Rb4MoS4 (P-43m), neutral S-on-Mo antisite, 36-atom cell; DFT-PBEsol; net spin moment of the cell 3.999 μB; largest spin moment on one atom 0.963 μB
MgPbSSe (R3m), (11-20) surface plane, 8.1 Å thick film; PET-OMat-S (machine-learned potential); surface energy 0.29 J/m2